{"compound": "monoclinic tellurium disulfide", "space_group": "C2", "system": "under an applied pressure of 1 GPa", "method": "rev-vdW-DF2", "V/N [Å³ per atom]": 24}